Simulation summary

r²SCAN gives Pt3NiMg4 (I4/mmm, tetragonal) a mean Bader basin volume (Mg) of 5.1 Å³, a mean Bader basin volume (Ni) of 18.7 Å³ and a mean Bader basin volume (Pt) of 27.1 Å³.
r²SCAN gives Cs2Np3O8(SeO3)2 (P-1) a formation energy of -2.35 eV/atom.
r²SCAN with spin–orbit coupling predicts that FeCuLuBaO5 (P4mm, tetragonal) has an orbital moments (spins along c, Cu) of 0.065 μB, an orbital moments (spins along c, Fe) of 0.012 μB, an orbital moments (spins along a, Cu) of 0.019 μB and an orbital moments (spins along a, Fe) of 0.015 μB.
r²SCAN predicts that Rb3AmP2O8 (P-3m1, trigonal) has a nearest neighbours (P–O) of 1.51 Å, a nearest neighbours (Am–O) of 2.34 Å and a nearest neighbours (Rb–O) of 2.71 Å.
r²SCAN+U predicts that MnZn3O4 (Pmn21, orthorhombic) has a calculated band gap of 0.55 eV.
r²SCAN predicts that ZnIr3La2P4 (P-4m2, tetragonal) has an electrons per atom (filled shells, La 5d) of 2.4, a band centre from the Fermi level (filled shells, La 5d) of -3.29 eV, an electrons per atom (filled shells, La 4f) of 0.2, a band centre from the Fermi level (filled shells, La 4f) of -2.03 eV, an electrons per atom (filled shells, Ir 5d) of 8.0 and a band centre from the Fermi level (filled shells, Ir 5d) of -3.36 eV.
r²SCAN+rVV10 predicts that ZnGeSe2 (P3m1, trigonal) has an energy above hull of 82 meV/atom, a cohesive energy of 3.24 eV/atom and a density of 5.31 g/cm³.
r²SCAN+rVV10 predicts that C30H28N2O14Zn3 (P-1, triclinic) has an elastic constant (C44) of 13.7 GPa, an elastic constant (C55) of 14.7 GPa, an elastic constant (C66) of 9.5 GPa, an elastic constant (C14) of -1.2 GPa, an elastic constant (C15) of -1.5 GPa and an elastic constant (C16) of -4.4 GPa.
r²SCAN+rVV10 predicts that Sn4SeS3 (Pm, monoclinic) has an electrons per atom (filled shells, Sn 5s) of 1.8, a band centre from the valence band top (filled shells, Sn 5s) of -5.88 eV, an electrons per atom (filled shells, Sn 5p) of 1.8, an electrons per atom (filled shells, Se 4p) of 4.5, a band centre from the valence band top (filled shells, Se 4p) of -3.06 eV and an electrons per atom (filled shells, S 3p) of 4.6.
r²SCAN+rVV10 gives BiTmRb2S4 (P2/m, monoclinic) a formation energy of -1.56 eV/atom.
r²SCAN predicts that Ca7Sr (Fm-3m, cubic) (remark: metallic, and in good metals electrons carry most of the heat) has a bulk over shear modulus of 2.13, a longitudinal sound speed of 4.00 km/s, a transverse sound speed of 2.15 km/s, a mean sound speed of 2.40 km/s, a Debye temperature of 201 K and a minimum lattice thermal conductivity of 0.37 W/(m K).
r²SCAN predicts that Cs2PaNp3O12 (P-1) has a volume of 19.5 Å³/atom.